Within r2SCAN+rVV10, TaMoSb (tantalum molybdenum antimonide) (P4/nmm) is found to have an occupation n_5d per Ta atom of 3.9, a barycentre of the filled part of the Ta 5d band referenced to the Fermi energy of -2.31 eV, an occupation n_4d per Mo atom of 5.4, a barycentre of the filled part of the Mo 4d band referenced to the Fermi energy of -2.37 eV, an occupation n_5s per Sb atom of 1.7 and a barycentre of the filled part of the Sb 5s band referenced to the Fermi energy of -9.27 eV.
Within DFT-HSE06, TlAg2MoBr8 (thallium silver molybdenum bromide) (P-1) is found to have a computed energy gap of 1.32 eV.